First-principles data

hcp Ru(10-10) with an ordered adlayer of one H atom per primitive surface cell, cut with its top layer 0.78 Å above the next, primitive surface cell
functional: r²SCAN
remark: the layer's order was imposed
mean Ru-H bond length between added atoms and the substrate: 1.80 Å